GGA-PBEsol run on ScAuZnAl, slab cut parallel to the (110) plane, around 9 angstroms thick, outermost zinc swapped out for mercury finished: mean nearest-neighbour (NN) spacing = 2.709 Å, thickness excluding van der Waals radii = 8.339 Å, nearest-neighbour distance from a substitution site to the rest of the slab = 2.812 Å
r²SCAN run on Mg₃NiIn₃Ge₂(10-10) slab (P-62m, No. 189), t_film = 18.8 Å finished: mean nearest-neighbour (NN) spacing = 2.731 Å, film thickness t from the outermost nuclear positions = 16.91 Å, separation of the closest pair of atoms = 2.653 Å
GGA-PBEsol run on K₂OsBr₆ (Fm-3m, No. 225) finished: density of electronic states g(E) within roughly 0.4 eV on either side of the Fermi level = 0.452 states/eV per atom, degree of spin polarisation around EF = -67.41 %, max. atomic spin moment ms = 1.393 μB
r²SCAN run on NbMo₂C₃ (P-62c, No. 190) finished: E_f = -0.22 eV atom⁻¹
GGA-PBEsol run on ordered Mg₀.₅Zn₀.₅S₀.₈₇₅Se₀.₁₂₅ (Pm, No. 6), neutral vacant sulfur site (Va(S)) (site 6 of 7), 32-atom supercell, elemental reference states finished: E_form = 3.86 eV
rVV10 run on AgCrP₂S₆ (P2/c, No. 13), silver-site cadmium (Cd(Ag)), substituted fraction x = 1/4 (remark: not the ground state) finished: ΔE_sub = -0.64 eV
HISS run on In₂AlP₂As (P3m1, No. 156) finished: calculated width of the largest electronic gap close to EF = 1.868 eV, calculated electronic gap between occupied and empty levels = 1.868 eV
vdW-DF-cx run on ScZr₄Cu(110) slab (P4/mmm, No. 123), t_film = 8.9 Å finished: calculated Eg = 0.00 eV
r²SCAN run on Fe₂Co (I4/mmm, No. 139), neutral cobalt-on-iron antisite defect (Co(Fe)), 27-atom host supercell, Co-rich regime finished: E_form = -0.14 eV
r²SCAN run on Mg₇CoGe₆O₂₁ (P1, No. 1), two solute atoms far from each other finished: d_min(Co–Co) = 4.965 Å
r²SCAN run on Cs₂AgIrCl₆(110) slab (Fm-3m, No. 225), t_film = 14.2 Å finished: electron affinity (EA) = 4.99 eV
r2SCAN+rVV10 run on ZrTi2Sn2S10 (C2/m), sheet, 1 layer finished: IP = 6.74 eV
PBEsol+DMFT run on NiGa₂O₄ (Imma, No. 74), oxygen-site fluorine (F(O)) (next to 3 Ga and 1 Ni), substituted fraction x = 1/16 (remark: not the ground state) finished: highest long-lived on-site d-electron moment in the paramagnetic (PM) phase = 1.897 μB, largest instantaneous d-electron local moment = 1.926 μB
WC run on LuTlS2 (R-3m), In substituting for Tl, 1 in 7 (remark: doubtful: it includes the strain energy of another functional's geometry) finished: ΔE_sub = 0.30 eV
SG4 run on AgSnSiAs₃ (P1, No. 1) (remark: doubtful: it includes the strain energy of another functional's geometry) finished: energy of mixing ΔE_mix (reference states: AgSn₂As₃ and AgSi₂As₃, both in space group Cc) = -0.874 meV/atom
GGA-PBEsol run on Mo₃Al₂C (P4₁32, No. 213), molybdenum-site niobium (Nb(Mo)), substituted fraction x = 1/12 (remark: doubtful: the cells may differ in a second way, such as a distortion that only some of them made, so their differences needn't come from the stated change) finished: density of electronic states g(E) within roughly 0.4 eV on either side of the Fermi level = 0.616 states/eV per atom